{"formula": "Gd2ReO5", "sg": "P4/n", "xc": "DFT-r2SCAN", "∂E_g/∂p [meV/GPa]": -2.2, "calculated volumetric deformation potential of the energy gap [eV]": 0.31, "calculated V(∂E_g^dir/∂V) [eV]": 0.31, "logarithmic derivative of the magnetic moment with respect to volume": 0.02, "K [GPa]": 142}
{"formula": "Bi2TeS2", "sg": "R-3m", "xc": "r2SCAN+rVV10", "∂E_g/∂p [meV/GPa]": -101, "calculated volumetric deformation potential of the energy gap [eV]": 3.05, "calculated V(∂E_g^dir/∂V) [eV]": 1.40, "K [GPa]": 30.3}
{"formula": "Mg4As2O", "sg": "I4/mmm", "xc": "DFT-r2SCAN", "∂E_g/∂p [meV/GPa]": 33.5, "calculated volumetric deformation potential of the energy gap [eV]": -2.78, "calculated V(∂E_g^dir/∂V) [eV]": -2.87, "K [GPa]": 83.2}
{"formula": "BaCu2Ge3O9·H2O", "sg": "Cmcm", "xc": "DFT-r2SCAN", "∂E_g/∂p [meV/GPa]": 10.0, "calculated volumetric deformation potential of the energy gap [eV]": -0.92, "calculated V(∂E_g^dir/∂V) [eV]": 3.05, "logarithmic derivative of the magnetic moment with respect to volume": 0.05, "K [GPa]": 92.3}
{"formula": "AgCrTiS4", "sg": "P2/m", "xc": "DFT-r2SCAN", "∂E_g/∂p [meV/GPa]": -42.4, "calculated volumetric deformation potential of the energy gap [eV]": 2.56, "calculated V(∂E_g^dir/∂V) [eV]": 2.56, "logarithmic derivative of the magnetic moment with respect to volume": 0.18, "K [GPa]": 60.4}
{"formula": "C30H28Co2N6O10", "sg": "P-1", "xc": "r2SCAN+rVV10", "∂E_g/∂p [meV/GPa]": -9.8, "calculated volumetric deformation potential of the energy gap [eV]": 0.22, "calculated V(∂E_g^dir/∂V) [eV]": 0.21, "logarithmic derivative of the magnetic moment with respect to volume": -0.03, "K [GPa]": 22.1}
{"formula": "Ba3MnSn2O9", "sg": "P-3m1", "xc": "r2SCAN+U", "∂E_g/∂p [meV/GPa]": 49.9, "calculated volumetric deformation potential of the energy gap [eV]": -7.99, "calculated V(∂E_g^dir/∂V) [eV]": -8.00, "logarithmic derivative of the magnetic moment with respect to volume": 0.75, "K [GPa]": 160}
{"formula": "PbCu2(SeO3)2Br2", "sg": "Cmcm", "xc": "DFT-r2SCAN", "∂E_g/∂p [meV/GPa]": 16.3, "calculated volumetric deformation potential of the energy gap [eV]": -0.55, "logarithmic derivative of the magnetic moment with respect to volume": -0.01, "K [GPa]": 33.8}
{"formula": "barium metaphosphate", "sg": "P212121", "xc": "DFT-r2SCAN", "∂E_g/∂p [meV/GPa]": 70.3, "calculated volumetric deformation potential of the energy gap [eV]": -3.29, "calculated V(∂E_g^dir/∂V) [eV]": -3.29, "K [GPa]": 46.8}
{"formula": "La2MgNbO6", "sg": "R-3", "xc": "DFT-r2SCAN", "∂E_g/∂p [meV/GPa]": 3.1, "calculated volumetric deformation potential of the energy gap [eV]": -0.49, "calculated V(∂E_g^dir/∂V) [eV]": -1.02, "logarithmic derivative of the magnetic moment with respect to volume": 0.24, "K [GPa]": 159}
{"formula": "AgAu3S2", "sg": "R-3m", "xc": "r2SCAN+rVV10", "∂E_g/∂p [meV/GPa]": -192, "calculated volumetric deformation potential of the energy gap [eV]": 6.54, "calculated V(∂E_g^dir/∂V) [eV]": 6.51, "K [GPa]": 34.1}
{"formula": "NaCaLaF6", "sg": "P3", "xc": "DFT-r2SCAN", "∂E_g/∂p [meV/GPa]": 36.5, "calculated volumetric deformation potential of the energy gap [eV]": -2.86, "calculated V(∂E_g^dir/∂V) [eV]": -2.63, "K [GPa]": 78.5}
{"formula": "ZrP2S6", "sg": "P42/m", "xc": "DFT-r2SCAN", "∂E_g/∂p [meV/GPa]": 30.4, "calculated volumetric deformation potential of the energy gap [eV]": -0.70, "calculated V(∂E_g^dir/∂V) [eV]": -0.15, "K [GPa]": 22.8}
{"formula": "LaMnFeO5", "sg": "Pbam", "xc": "r2SCAN+U", "∂E_g/∂p [meV/GPa]": 0.8, "calculated volumetric deformation potential of the energy gap [eV]": -0.14, "logarithmic derivative of the magnetic moment with respect to volume": 0.32, "K [GPa]": 173}
{"formula": "Mg2MnSbO6", "sg": "P21/m", "xc": "r2SCAN+U", "∂E_g/∂p [meV/GPa]": -10.8, "calculated volumetric deformation potential of the energy gap [eV]": 1.78, "logarithmic derivative of the magnetic moment with respect to volume": 0.23, "K [GPa]": 164}
{"formula": "InSiO3", "sg": "P-31m", "xc": "DFT-r2SCAN", "∂E_g/∂p [meV/GPa]": 81.1, "calculated volumetric deformation potential of the energy gap [eV]": -10.5, "calculated V(∂E_g^dir/∂V) [eV]": -10.5, "K [GPa]": 130}